r2SCAN predicts that Mg₃Zn₃Se₅Te (space group P3m1, trigonal) (using the Cd₃Zn₃Se₅Te cell parameters) has an average distance from each atom to its closest neighbor of 2.547 angstrom and an average distance from the Mg site to its 4 nearest neighbors of 2.620 angstrom.

PBEsol gives Fe₅Co₄Ni (space group P4/m, tetragonal) (sheared by +1.5% between the [100] and [001] axes) an average distance from each atom to its closest neighbor of 2.403 angstrom, a minimum distance from Co to its nearest neighbors of 2.396 angstrom and a maximum first-shell bond length around cobalt of 2.446 angstrom.

HSE06 predicts that Al3B2P5 (space group I-4m2) (on the lattice of Al3B2As5) has an average distance from each atom to its closest neighbor of 2.286 angstrom and an average distance from the P site to its 4 nearest neighbors of 2.311 angstrom.

r2SCAN gives an isolated sheet of ZrSnS₂Se₂ (under an in-plane biaxial strain of +1%) an average distance from each atom to its closest neighbor of 2.609 angstrom, a thickness excluding van der Waals radii of 3.165 angstrom, a minimum distance from S to its nearest neighbors of 2.542 angstrom and a maximum first-shell bond length around sulfur of 2.705 angstrom.